Computed values

[PBEsol on rescaled r²SCAN geometries] rhenium (space group P63/mmc, hexagonal), free-standing [0001] nanowire (d = 0.46 nm), longitudinal transport at 300 K, 5 atoms per period (remark: not checked against measurements; the relaxation wasn't fully converged; very sensitive to the Fermi level): ballistic Landauer conductance at μ − E_F = -0.2 eV = 1.73 G₀, ballistic Landauer conductance at μ − E_F = -0.1 eV = 1.26 G₀, ballistic Landauer conductance at μ − E_F = +0.1 eV = 1.56 G₀, ballistic Landauer conductance at μ − E_F = +0.2 eV = 3.25 G₀
[LAK on r²SCAN geometries] amorphous In-Ga-Zn oxide (In:Ga:Zn = 5:1:6), In atom (bonded to 6 O at 2.11 to 2.34 Å), defect-free, quenched sample 5 (remark: such values missed their lab check, which had only other elements; a learned potential made the glass): C_Q (e²qQ/h) of ¹¹⁵In = 188 MHz
[HSE06 ΔSCF on r²SCAN+rVV10 geometries] bare monoclinic HfO2(001), surface Hf atom (bonded to 4 O, and to 2 O of the adsorbate; 0.8 Å below the adsorbate-free surface's top heavy atom) beside reacted H2O2 (split into HO2 (on Hf) and H (on O)), coverage 0.95 per nm² (remark: its lab check passed, but had no case like this; the surface is metastable, as it has a lower form; its calibration, in a metal, may not carry over; other products may be lower; less sure for a transition metal in a compound): Hf 4f7/2 BE (vs. E_vac of the adsorbate-free surface, one-point calibration to experiment) = 21.99 eV
[DFT (r2SCAN)] amorphous InGaO_x (In/Ga = 2/1), O atom (bonded to 2 In and 1 Ga; 3.57 Å from the defect) at an O vacancy (charge +2; the missing O was bonded to 4 In; nearest metals In at 2.2 Å, In at 2.4 Å, In at 2.6 Å, In at 2.7 Å and In at 3.5 Å) (remark: such values missed their lab check; a learned potential made the glass): ¹⁷O quadrupole coupling constant (C_Q) = 5.53 MHz, η_Q = 0.36
[DFT (r2SCAN)] amorphous indium gallium zinc oxide with an atomic ratio of In:Ga:Zn = 2:3:1, O atom (bonded to 3 In and 1 Ga; 2.72 Å from the defect) at interstitial H (charge +1; as a hydroxyl; nearest metals Ga at 2.5 Å, Zn at 2.6 Å, Zn at 2.8 Å, In at 2.9 Å and In at 2.9 Å) (remark: not checked against measurements; a learned potential made the glass; without the cell's charged background, about 0.2 eV higher per unit of positive charge; with the core hole its sign may differ): initial-state ΔBE(O 1s) vs. the O mean in the defect-free film = 0.07 eV, defect-induced initial-state shift in the O 1s binding energy of the same atom = 0.09 eV
[r²SCAN ΔSCF on r²SCAN+rVV10 geometries] bare AlN(10-10), N atom (in C2H6N; bonded to 2 C, and to 2 Al of the surface) of reacted Ta(NMe2)5 (split into C8H24N4Ta (on Al and N) and C2H6N (on Al)), coverage 0.59 per nm² (remark: its lab check passed, but had no case like this; other products may be lower): N 1s BE (vs. E_vac of the adsorbate-free surface, one-point calibration to experiment) = 403.05 eV, N 1s relative binding energy (substrate line set to zero) = 1.94 eV, N 1s BE shift from the substrate line (initial-state part only) = 1.56 eV, ΔBE_final(N 1s) vs. substrate peak = 0.38 eV
[rev-vdW-DF2] Ge(111), with one H on each top Ge atom, band of the bend of GeH bonded to three Ge (10 modes per cell) at the reacting site before the step Ge-H* + MoO2Cl2 → Ge-MoO2Cl* + HCl, 1.2 nm² cell: harmonic vibrational frequency (intensity-weighted average) = 533 cm-1
[DFT (r2SCAN)] HfZrO4 (space group Pc), interstitial N, net spin 0 μB at charge +5 and 1 μB at charge +4, in a metastable form at charge +4 (remark: a lower electronic state was found; one charge is never the lowest (negative U); an unsure charge correction; one vibration describes it poorly; one charge would lose its carrier to a band; a lower structure may be missing; the host also self-traps holes; such barriers missed their lab check, and real ones can be far lower): ΔE_b for hole capture, q = +4 (classical, from potential energy curves along the configuration coordinate) = 0.57 eV
[r²SCAN+rVV10] vacuum-separated ZrO2 (100) slab containing 6 cation planes and constructed from the nonpolar orthorhombic structure (space group Pbcn), Miller indices referred to a 5.0 × 5.6 × 5.2 Å cell, NH substituted for O, 1 per 29 Å² surface cell on each side (remark: not checked against measurements; the Pbcn crystal isn't quite a minimum; it may have no barrier to the lower form; only metastable): ⟨d_M–OH⟩ for 1-coordinate surface OH = 2.00 Å, average Bader charge of surface OH bonded to 1 cation = -0.68 e
[RPBE] platinum silicide (space group Pnma, orthorhombic), MnP-type, b < a < c, (010)[100] shear, all other stress components relaxed (remark: in r2SCAN the structure is unstable, or nearly so, even before it's strained; the structure may change to another form before the highest stress): true shear stress at a shear strain of 31.5% = 5.77 GPa, true shear stress at a shear strain of 35% = 6.08 GPa, true shear stress at a shear strain of 38.5% = 6.37 GPa, true shear stress at a shear strain of 39.4% = 6.38 GPa
[RPBE//r²SCAN+rVV10] F-terminated Si(100)-(2×1), one F per dimer atom, etch step (*Si)2SiF2 + Br(g) → (*Si)SiBrF2 + *Si• (Br• breaking the Si-Si back bond; once the site has reacted with 1 F2), surface unit cell of 1.18 nm² (remark: not checked against measurements; without the halogen atom's spin-orbit coupling): reaction energy ΔE = E(product) − E(separated reactants), most favorable site found = -0.98 eV
[RPBE on rescaled PBEsol geometries] rhodium (space group Fm-3m, cubic), tungsten as a solute on the (111) face, surface: vicinal (332) (unreconstructed), step: B (close-packed, triangular microfacet), terrace width: 12.3 Å, line density: 1 W/8.0 Å of step, site: substitutional W_Rh in the step edge: atomic magnetic moment of tungsten = 0.0 μB